{"formula": "La2MnFeO6", "sg": "C2/m", "xc": "DFT (r2SCAN)", "average spin moment per Mn atom including induced moments [Bohr magnetons]": 3.98, "average spin moment per Fe atom including induced moments [Bohr magnetons]": 4.74}
{"formula": "Rb2MoCl6 (rubidium molybdenum chloride)", "sg": "R-3m, #166", "xc": "r2SCAN+U+rVV10", "absolute value of eQV_zz/h at the molybdenum nucleus [MHz]": 8.40, "highest ν_NQR(Mo) [MHz]": 2.52, "Cl-site Vzz [×10²¹ V/m²]": 11.0, "chlorine electric field gradient (EFG) asymmetry parameter": 0.37, "absolute value of eQV_zz/h at the chlorine nucleus [MHz]": 21.6, "highest ν_NQR(Cl) [MHz]": 11.1}
{"formula": "Mn2NbTe3 (manganese niobium telluride)", "sg": "P2_1/m, #11", "xc": "r2SCAN+rVV10", "formation energy from the elements [eV atom⁻¹]": -0.46}
{"formula": "C9H20LiN3O2S", "sg": "P-1, #2", "xc": "r2SCAN+rVV10", "energy separation ΔE to the next valence band [eV]": 0.11}